InGaSeTe (P3m1) ((0001) biaxial strain, ε = -1%) was studied in LDA, where its strain energy per atom equals 1.599 meV per atom and its mean in-plane stress (negative in compression) equals -0.810 GPa.
SrMn2Sb2 (P-3m1) (+1% biaxial strain in the (0001) plane) was studied in SevenNet-l3i5 (machine-learned potential) (remark: not the ground state), where its strain energy per atom equals 0.948 meV per atom and its mean in-plane stress (negative in compression) equals 0.535 GPa.
Cu2SiS3 (Imm2) ((010) biaxial strain, ε = -1.5%) was studied in r2SCAN+rVV10, where its strain energy per atom equals 4.133 meV per atom and its mean in-plane stress (negative in compression) equals -2.595 GPa.
tetragonal silicon disulfide (under uniaxial strain of +0.75% in the [110] direction) was studied in r2SCAN, where its strain energy per atom equals 0.091 meV per atom and its σ_uniaxial (tensile > 0) equals 0.225 GPa.